[PBE0] monoclinic RbCsSiO₃ in C2/m: calculated band gap = 6.13 eV
[HSE06, of the electrons alone, at long wavelengths] rhombohedral CaGe₂B₂O₆ in R-3: birefringence = 0.122, refractive index = 1.745
[r²SCAN] (103) tetragonal Ru₂ThLaAs₂O₂ surface in P4mm: surface energy = 1.38 J/m2
[HSE] Na3LaB2S6 in P21/c: net moment = 0.00 μB/atom
[r²SCAN] hexagonal SnSr₂O₄ in P-62m: volume = 14.4 Å³/atom
[ensemble Monte Carlo (on r²SCAN's valleys corrected by HSE06)] wurtzite ZnSe in P63mc, bands: hse06, direction: fastest, kelvin: 300, field: 100, length: 50: maximum drift velocity of electrons = 1.81 10⁷ cm/s, field at which electrons reach 90% of their maximum velocity = 22 kV/cm, field at the electrons' peak velocity = 28 kV/cm, fall of the electrons' velocity between the field of its maximum and twice that field = 33 %, drift velocity of electrons at 100 kV/cm = 0.86 10⁷ cm/s, mean energy of electrons at 100 kV/cm = 1.111 eV
[r²SCAN+rVV10] rhombohedral Pb₄SrSe₅ in R-3m: lattice thermal conductivity in its best direction at 300 K by the Boltzmann equation in r2SCAN = 1.01 W/(m K)
[revTPSS] tetragonal AlGa₄CuW₂ in P-4m2: net moment = 0.00 μB/atom